Simulation summary

HSE gives Mg on Si's site next to vanadium (V, which isn't a vacancy) on Si's site in 4H-SiC (P63mc) (4H polytype, charge +1, spin 1, on the hexagonal site of Si and the quasi-cubic site of Si, about Cs symmetry, nucleus: Si with 4 C at 1.84 to 1.88 Å, 1.84 Å from the atom with the most spin, mean of 2 alike) a net spin within the atom's Voronoi cell of -0.001 electrons, a spin-up minus spin-down s occupation in the atom's PAW sphere of -0.003 electrons, a l = 1 component of the spin population in the atom's PAW sphere of -0.006 electrons and an integrated d spin density inside the atomic PAW sphere of 0.007 electrons.
PBEsol on HSE06 geometries predicts that Li_i–N_O in baddeleyite-type HfO2 (charge -1, spin 1/2, on the O site with 4 Hf at a mean 2.20 Å, about C1 symmetry, nucleus: Hf with 6 O at 2.07 to 2.30 Å, 1 N at 2.16 Å and 1 Li at 2.68 Å, 3.34 Å from the atom with the most spin) (remark: this charge is never the stable one) has a net spin within the atom's Voronoi cell of 0.106 electrons.
r²SCAN on HSE06 geometries predicts that Au on Si's site next to Ge on Si's site in diamond cubic Si (Fd-3m) (charge 0, spin 3/2, about C3v symmetry, nucleus: Si with 3 Si at 2.35 Å and 1 Ge at 2.38 Å, 3.96 Å from the atom with the most spin, mean of 3 alike) (remark: the ground state is unsure) has a net spin within the atom's Voronoi cell of 0.043 electrons.